First-principles data

TlHoTe₂ (R3̄m) was studied in hybrid DFT (HSE06) (remark: 4f levels left out), where its theoretical band gap E_g equals 0.96 eV. Sr₃V₅O₁₂ (Ia3̄d) was studied in DFT (r2SCAN), where its density equals 4.58 g/cm³, its energy above the convex hull of competing phases equals 29 meV per atom and its cohesion energy equals 6.05 eV atom⁻¹. Within G0W0 with spin-orbit coupling, Tl₂SnSeS₂ (C2/m) is found to have a theoretical band gap E_g of 1.64 eV. Zn₅Al₇ (P3̄m1) was studied in DFT (r2SCAN), where its B_0 equals 90 GPa. Sc₃SiS₂ (Immm) was studied in DFT (r2SCAN), where its magnetic moment per atom equals 0.00 Bohr magnetons per atom. dolomite-type MgSn(BO₃)₂ was studied in r²SCAN's bands and phonons, by Fröhlich's formula, where its Fröhlich polaron coupling constant for the carrier type with stronger coupling, using phonons from r2SCAN equals 5.2. Within DFT (r2SCAN), PrFe₂GeC (Cmcm) is found to have a formation energy from the elements of -0.28 eV atom⁻¹. Within r²SCAN+rVV10, the (110) surface plane of Gd₃RuO₇ (Cmcm) (remark: may be polar) is found to have a γ_surf of 1.41 J/m^2. Within DFT (r2SCAN), the (001) surface plane of La₃AsTe₃ (P2₁/m) is found to have an adsorption energy of the undissociated H₂O molecule with the r²SCAN meta-GGA of -0.86 eV. U₂O₂Te (I4/mmm) was studied in DFT (r2SCAN) (remark: the magnetic order is undecided), where its maximum magnetic moment on an individual atom equals 2.27 μB, its J_s equals 0.68 T and its energy by which FM order is favored over the best competing order equals 1 meV per magnetic atom. Within hybrid DFT (HSE06), Zn27O26Se (F-43m) is found to have a theoretical band gap E_g of 1.90 eV. The (100) surface of NbFeSb (F-43m) (no spin) was studied in r²SCAN+rVV10, where its γ_surf equals 2.69 J/m^2. Within r²SCAN+U+rVV10, the (012̄) surface plane of Cu₅V₂O₁₀ (P1̄) (remark: perhaps lowered by a distortion) is found to have a γ_surf of 0.86 J/m^2. InCrO₃ (R3c) was studied in r²SCAN+rVV10, where its B_0 equals 200 GPa. Within hybrid DFT (HSE06), ordered PbTe₀.₈Se₀.₂ (I4/mmm) is found to have a theoretical band gap E_g of 0.86 eV. O at an interstitial site in Hf₃Zr₂N₄ (C2/m) was studied in DFT (r2SCAN), where its binding energy of a single interstitial O atom equals 5.09 eV, its volume occupied by a single inserted O atom equals -0.2 Å3 and its total magnetic moment of the cell with one extra O atom relative to the pristine cell equals 0.00 μB. Hf4Cd2O (C2/m) was studied in DFT (r2SCAN), where its formation energy from the elements equals -0.76 eV atom⁻¹. TbMn₄Si₂ (P4₂/mnm) was studied in DFT (r2SCAN), where its B_0 equals 82 GPa. When ZnTiO3 (R-3) is measured, the formation enthalpy is -309.1 kcal/mol (298 K). LN-type ZnTiO₃ was studied in r²SCANh, where its formation energy from the elements equals -2.67 eV atom⁻¹. Within DFT (r2SCAN), La₃Zn₄Ga₄ (Immm) is found to have a B_0 of 72 GPa. The (201) surface plane of Ni₃O₄ (Cmmm) was studied in HSE06, as a correction to r²SCAN+U+rVV10, where its IP (HSE06) equals 7.22 eV and its HSE06 electron affinity of the most stable surface equals 5.01 eV. Within DFT (r2SCAN), the (110) surface plane of Sc₃Ga₅O₁₂ (P1̄) is found to have an ionisation energy of 6.84 eV. Within DFT (r2SCAN), SrAu₂As₄ (Fddd) is found to have a magnetic moment per atom of 0.00 Bohr magnetons per atom. Ag2ZrBr6 (R-3) was studied in r²SCAN+rVV10, where its V/N equals 28.4 Å3/atom.